| Compound | Space group | System | Functional | Remark | Result |
|---|---|---|---|---|---|
| vapor-phase oxidative addition reaction between Ir(acac)(CO)2 and SiH2Cl2 yielding Ir(SiH2Cl)(acac)Cl(CO)2 | - | acac: acetylacetonate | PW6B95-D3(BJ)//ωB97X-D3(BJ) | the same calculation in ωB97M-V missed its lab check on transition metals' reaction enthalpies | reaction enthalpy at 298 K 6.7 kJ/mol |
| elementary step BH2* + * → BH* + H* on Rh(111) | - | - | rev-vdW-DF2 | - | B-H distance in the transition state (breaking bond) 1.80 Å; magnitude of the transition state's imaginary frequency (rigid slab) 264 cm-1; net Bader charge on the adsorbate in the transition state 0.21 e; zero-point correction to the forward barrier -0.03 eV |
| a-InGaZnO4 (cooling rate 270 K/ps) | - | O atom (bonded to 1 In and 3 Zn; 3.99 Å from the defect) at an O vacancy holding two H (charge +2; as one H on metal and a hydroxyl; the missing O was bonded to 3 Zn; nearest metals Zn at 1.8 Å, Zn at 2.2 Å, Zn at 2.5 Å, Zn at 3.2 Å and In at 3.7 Å) | LAK on r2SCAN geometries | such values missed their lab check; a learned potential made the glass | quadrupole coupling C_Q of ¹⁷O -0.94 MHz |
| clean Si(100)-p(2×2) with buckled dimers | - | C atom (bonded to H, 2 C and Hf; one of 5 alike) of intact adsorbed HfCp(NMe2)3, surface coverage 0.85 nm⁻² | r2SCAN ΔSCF on r2SCAN+rVV10 geometries | not checked against measurements; partly dissociated, with a bond stretched by over 18% | initial-state part of the C 1s shift (relative to C bonded to H, 2 C and Hf in gaseous HfCp(NMe2)3) 1.81 eV |
| amorphous In-Ga-Zn oxide (In:Ga:Zn = 2:1:1) | - | O atom (bonded to 2 In, 1 Ga and 1 Zn; 3.58 Å from the defect) at interstitial H (charge +1; as a hydroxyl; nearest metals In at 2.6 Å, In at 2.8 Å, In at 2.8 Å, In at 3.0 Å and Ga at 3.1 Å) | r2SCAN meta-GGA | such values missed their lab check; a learned potential made the glass | quadrupole coupling C_Q of ¹⁷O 4.88 MHz; field-gradient asymmetry η 0.45 |
| P21/c Hf0.5Zr0.5O2 | - | 0% biaxial strain relative to the polar phase's (001) plane, lowest-energy orientation for this phase, one Hf16Zr16O64 SQS cell | r2SCAN+rVV10 | not checked against measurements | energy relative to the polar Pca21 film -34.3 meV per formula unit |
| an isolated pair of neutral Sb and Ta atoms | - | lowest electronic state found, head-on collision, by centre-of-mass energy | scalar-relativistic MP2 | not checked against measurements; lacks spin-orbit coupling, which matters here | distance of closest approach (at 1 eV) 1.973 Å; distance of closest approach (at 3 eV) 1.906 Å; distance of closest approach (at 10 eV) 1.754 Å; distance of closest approach (at 30 eV) 1.532 Å; distance of closest approach (at 100 eV) 1.247 Å |
| WC | P-6m2 | WC-type structure, in shear on (10-10) along [-12-10], other stresses relaxed | r2SCAN meta-GGA | - | shortest W-C distance (among the unstrained crystal's neighbours, at the highest stress) 2.11 Å; longest W-C distance (among the unstrained crystal's neighbours, at the highest stress) 2.31 Å |
| HF2⁻-mediated Si–O cleavage of SiF3-OGe(OH)3, a cluster model of oxidized SiGe, in aqueous solution | - | 3 additional explicit water molecules, 1 M etchant, associative mechanism | PBE0-D3(BJ)/SMD//B3LYP-D4 | this method missed its lab check | Gibbs energy barrier at 25 °C (largest rise from the reactants or any minimum reached first) 33.0 kJ/mol; log10 of the Eyring rate per bond in s⁻¹ (25 °C, 1 mol/L of etchant) 7.0 |
| elementary step CH2C(O)CHC(C)O* + * → CH2C(O)CHCC* + O* on Ru(10-11) | - | - | rev-vdW-DF2 | - | C-O distance in the transition state (breaking bond) 2.01 Å; magnitude of the transition state's imaginary frequency (rigid slab) 427 cm-1; net Bader charge on the adsorbate in the transition state -1.83 e; zero-point correction to the forward barrier -0.08 eV |
| the gas-phase dissociative ionization e⁻ + Ru(allyl)2(CO) → Ru(allyl)(CO)⁺ + allyl + 2 e⁻ | - | - | r2SCAN-D4//ωB97X-D3(BJ) | not checked against measurements | thermochemical threshold energy at 0 K 9.84 eV |
| elementary step CH3C(O)CHCHCHCH* + * → CH3C(O)CHCCHCH* + H* on Ir(111) | - | - | r2SCAN+rVV10//rev-vdW-DF2 | the same calculation in rev-vdW-DF2 missed its lab check | activation barrier from the adsorbed reactant 0.37 eV |
| reaction MoH(Cp)* → MoH* + (Cp)* on Mo(111) | - | - | harmonic transition-state theory on optB88-vdW//rev-vdW-DF2 | the same calculation in rev-vdW-DF2 missed its lab check on barriers | log10 of the forward rate constant in s⁻¹ (200 °C) 2.7; log10 of the forward rate constant in s⁻¹ (300 °C) 4.4; log10 of the forward rate constant in s⁻¹ (400 °C) 5.6; log10 of the backward rate constant in s⁻¹ (300 °C, per site at unit coverages) 6.4 |
| gas-phase ion-pair formation e⁻ + AlMe2(OiPr) → AlMe2⁺ + OiPr⁻ + e⁻ | - | - | B2GP-PLYP-D3(BJ)//ωB97X-D3(BJ) | not checked against measurements | thermochemical threshold energy at 0 K 9.44 eV |
| *CH3C → *CH2C + *H on Al3Ti(110) (Al-terminated) | - | - | RPBE//rev-vdW-DF2 | - | activation barrier from the adsorbed reactant 0.85 eV |
| BN | F-43m | Frank partial of interstitial type, Burgers vector 1/3⟨111⟩, line along ⟨110⟩, fault plane (111), lowest core structure found, dipole array with cores 12 Å apart | r2SCAN meta-GGA | not checked against measurements | lowest change in an atom's Voronoi volume from the bulk (at the B core) -12.8 %; highest change in an atom's Voronoi volume from the bulk (at the B core) 23.6 % |
| SrRuO3/t-BaTiO3 (P4mm)/SrRuO3 (001) junction with SrO-terminated electrodes at zero bias (short circuit) | - | 17 cation planes thick, ending in TiO2, cubic perovskite SrRuO3 strained to fit the film, abrupt single-domain model, with Al in place of all the outermost cations at its top interface, polarized toward the top interface, reached by spontaneous reversal from the opposite polarity | r2SCAN+rVV10 | the same calculation in HSE06 missed its lab check; sensitive to spin | electron barrier (interface that the polarization points away from) 1.35 eV; electron barrier (interface that the polarization points toward) 1.35 eV; hole barrier (interface that the polarization points away from) 0.88 eV; hole barrier (interface that the polarization points toward) 0.87 eV |
| 2H-WS2 | P63/mmc, no. 194 | point defect Sn_S | G0W0@r2SCAN + r2SCAN+rVV10 relaxation energies | not converged with the cell's size; not checked against measurements | transition level above valence band (-1/-2) 1.20 eV |
| Cu | Fm-3m, no. 225 | adsorbed S* on the (111) facet, close-packed A step (square microfacet), unreconstructed vicinal (557) surface, terrace width 12.4 Å, one S per 7.6 Å of step length | r2SCAN+rVV10 on rescaled PBEsol geometries | not checked against measurements | binding energy to the step (from its best terrace site to its best step site, positive if it gathers at steps) 0.49 eV; change in the step energy per length (on moving the S from the terrace to the step) -64 meV/Å; log10 of the ratio of its best step site's occupancy to its best terrace site's (dilute Boltzmann estimate at 25 °C) 8.2; log10 of the ratio of its best step site's occupancy to its best terrace site's (dilute Boltzmann estimate at 200 °C) 5.2; log10 of the ratio of its best step site's occupancy to its best terrace site's (dilute Boltzmann estimate at 400 °C) 3.6 |
| Au | Fm-3m, no. 225 | free-standing (111) slab, 0.95 nm thick,, thickness of 4 atomic planes | r2SCAN meta-GGA | - | density of states at the Fermi level 0.288 states/(eV atom) |
| gas-phase dissociation Al2Me6 → AlMe3 + AlMe3 | - | - | CCSD(T)//ωB97X-D3(BJ) | not checked against measurements | bond dissociation energy at 0 K 0.84 eV |
| surface-bound C2H6 on silicon-terminated NbSi2(10-12) | - | - | rev-vdW-DF2 | - | C-H bond length within the adsorbate 1.10 Å; C-C bond length within the adsorbate 1.53 Å |
| amorphous form of AlF3 | - | reaction Al* + 3 F* + 3 Zn(C2H5)2(g) → Al vacancy + Al(C2H5)3(g) + 3 ZnF(C2H5)(g) at a top Al atom (originally bonded to 5 F), simulation cell with a 1.39 nm² cross-section parallel to the surface | ωB97M-V//r2SCAN+rVV10 | r2SCAN+rVV10 missed its lab check on which materials etch; one site of one small amorphous model | overall reaction energy per atom removed 6.49 eV |
| gas-phase insertion Si(CH3)3(N(CH3)2) + SiH2 → CH3N(CH3)Si(CH3)2SiH2CH3 | - | - | r2SCAN-D4//ωB97X-D3(BJ) | the same calculation in ωB97M-V missed its lab check on activation energies | activation enthalpy at 298 K (from separated reactants, singlet path) -4.0 kJ/mol |
| aqueous-phase Si–O bond scission in the SiO2 model cluster SiF3-OSi(OH)3 by H2O with the assistance of F⁻ | - | 3 additional explicit water molecules, 1 M etchant, associative mechanism | ωB97M-V/SMD//B3LYP-D4 | this method missed its lab check; the vibrations don't confirm a saddle | electronic energy of the second transition state relative to the separated reactants (Si-O breaks and H transfer) -61.6 kJ/mol |
| amorphous SiO2 film surface with an areal OH density of 4.1/nm² | - | reaction O-[C5H13O2Si]* + Hf(NEtMe)4 → O-Hf(NEtMe)3* + [C5H13O2Si]NEtMe (Hf(NEtMe)4 = tetrakis(ethylmethylamido)hafnium) at a full inhibitor layer of trimethoxy(propyl)silane (bound by Si(nPr)(OMe)3 + H* → SiC5H13O2* + CH4O; 2.8 per nm²), at a gas pressure of 10 Pa, in a 1.45 nm² simulation cell | transition-state theory on r2SCAN+rVV10 | not checked against measurements; a higher saddle may lie on the way; one patch of a glass that a learned potential made; the slab has a lower form; with estimated vibrations | log10 of the prefactor of the reaction from the adsorbed state in s⁻¹ (250 °C) 8.7 |
| isolated neutral Cs–Hf atom pair | - | lowest electronic state found, unrestricted calculation | scalar-relativistic Hartree-Fock | unlike r2SCAN's | net number of unpaired spins (1.6 Å apart) 5 |
| amorphous oxide with a metal composition of In:Ga:Zn = 1:2:1 | - | In atom (neighbours O at 2.03, 2.12, 2.19 and 2.20 Å; nearest metal Ga at 3.16 Å; 3.3 Å from the defect) with the most spin in its sphere at an O vacancy holding one H (charge 0; as H on metal; the missing O was bonded to 1 In and 2 Ga; nearest metals Ga at 1.9 Å, In at 2.1 Å, Ga at 2.6 Å, Zn at 2.7 Å and In at 3.3 Å) | r2SCAN meta-GGA | not checked against measurements; a learned potential made the glass; this method's Ga and In couplings were 30 to 70% too small in two measured radicals; the isotropic part lacks core polarization; this form is never the stable one in HSE06 | isotropic ¹¹⁵In hyperfine coupling 2213 MHz; principal ¹¹⁵In hyperfine value (smallest in size) 2124 MHz; principal ¹¹⁵In hyperfine value (middle in size) 2126 MHz; principal ¹¹⁵In hyperfine value (largest in size) 2389 MHz |
| amorphous oxide with a metal composition of In:Ga:Zn = 1:3:2 | - | O vacancy (charge +1; the missing O was bonded to 1 In and 2 Zn; nearest metals In at 2.0 Å, Zn at 2.0 Å, Zn at 2.5 Å, In at 3.4 Å and In at 3.4 Å) | LAK on r2SCAN geometries | not checked against measurements; a learned potential made the glass; this form is never the stable one in HSE06 | standard deviation of the whole ESR pattern from In, Ga and H hyperfine splittings 322.4 mT; standard deviation of the whole ESR pattern from In, Ga and H hyperfine splittings (without the nucleus that adds most) 7.5 mT; participation ratio of the spin (as a share of a cell of about 170 atoms) 0.046 |
| amorphous InZnO_x (In/Zn = 1/1) | - | Zn atom (bonded to 4 O; 3.16 Å from the defect) at interstitial H (charge -1; as a hydroxyl; nearest metals Zn at 2.5 Å, Zn at 2.6 Å, Zn at 2.7 Å, In at 2.8 Å and Zn at 3.0 Å) | LAK on r2SCAN geometries | such values missed their lab check; a learned potential made the glass; it may ionize in a larger cell; metals trap two of the electrons, and in HSE06 such forms are almost never as stable as charge +1; includes a lasting rearrangement of the glass | quadrupole coupling C_Q of ⁶⁷Zn 22.8 MHz |
| Cl-covered Ni(111) at a coverage of 14.4 Cl atoms/nm², starting from the clean surface | - | simulation cell with a 0.62 nm² cross-section parallel to the surface | r2SCAN+rVV10 | a rebuilt layer, which a real surface needn't reach; from a provisional projection; its electronic state is in doubt | mean ICOHP of the intact back bonds to Ni before the modification (surface Ni bonded to 1 Cl of the added atoms) -1.08 eV; mean ICOHP of the intact back bonds to Ni after the modification (surface Ni bonded to 1 Cl of the added atoms) -1.06 eV |
| Pca2_1 ZrO2 (111) slab in vacuum (6 cation layers) | - | bulk P ∥ c, clean slab | r2SCAN+rVV10 | not checked against measurements | effective coordination number in cation layer 1 (counted from the polarization's positive face) 5.4; effective coordination number in cation layer 2 (counted from the polarization's positive face) 6.7; effective coordination number in cation layer 3 (counted from the polarization's positive face) 6.6; effective coordination number in cation layer 4 (counted from the polarization's positive face) 6.6; effective coordination number in cation layer 5 (counted from the polarization's positive face) 6.6; effective coordination number in cation layer 6 (counted from the polarization's positive face) 5.6 |